Simulation summary

At the r²SCAN+rVV10 level, CaMgSe₂ [R3̄m] shows a shallow-donor binding energy in the hydrogenic effective-mass approximation of 48.5 meV, a hydrogenic donor radius of 11.1 Å and an effective static dielectric constant seen by a point charge of 13.1. At the r2SCAN level, defect chalcopyrite HgGa₂S₄ [I4̄] shows a shallow-donor binding energy in the hydrogenic effective-mass approximation of 26.4 meV, a hydrogenic donor radius of 24.3 Å and an effective static dielectric constant seen by a point charge of 11.2. According to r2SCAN, GeO [P2₁2₁2₁] has a shallow-donor binding energy in the hydrogenic effective-mass approximation of 56.2 meV, a hydrogenic donor radius of 9.3 Å and an effective static dielectric constant seen by a point charge of 13.4. According to r2SCAN, Lu₃Sc₂Ga₃O₁₂ [Ia3̄d] has a shallow-donor binding energy in the hydrogenic effective-mass approximation of 27.42 meV, a hydrogenic donor radius of 16.1 Å and an effective static dielectric constant seen by a point charge of 16.2.